rhombohedral Sb2SnTe (R3m, #160) | r2SCAN+rVV10 | D_calc: 6.41 g cm⁻³ | energy above the lowest-energy combination of other phases: 18 meV/atom | cohesion energy: 3.01 eV/atom | DOS at EF: 0.04 per eV per atom
CsTaF6 (Ia-3) | r²SCAN | D_calc: 4.35 g cm⁻³ | energy above the lowest-energy combination of other phases: 16 meV/atom | cohesion energy: 5.26 eV/atom
BaCN2 (I4/mcm) | r²SCAN | D_calc: 4.51 g cm⁻³ | energy above the lowest-energy combination of other phases: -438 meV/atom | cohesion energy: 5.75 eV/atom; vs measured: BaCN2 (orthorhombic, Pn21a or Pnma): density = 3.11 g/cm³ (single crystal, X-ray density, X-ray diffraction)
rhombohedral F5RbSi (R32, #155) | r²SCAN | D_calc: 2.96 g cm⁻³
Tc2AlB2 (P4/mbm) | PBEsol | D_calc: 7.95 g cm⁻³ | DOS at EF: 0.51 per eV per atom
tetragonal GaLiO2 (I41/amd, #141) | r²SCAN | D_calc: 5.20 g cm⁻³; vs measured: GaLiO2 (orthorhombic, class 2mm, Pna21): density = 4.19 g/cm³
Ti3ZnAl (Cmmm) | r²SCAN | D_calc: 4.88 g cm⁻³ | cohesion energy: 4.12 eV/atom | DOS at EF: 0.634 per eV per atom
monoclinic BLi3N2 (C2/m, #12) | r2SCAN+rVV10 | D_calc: 1.81 g cm⁻³ | cohesion energy: 4.42 eV/atom; vs measured: BLi3N2 (α, tetragonal, P42212): density = 1.747 g/cm³ (calculated from X-ray cell)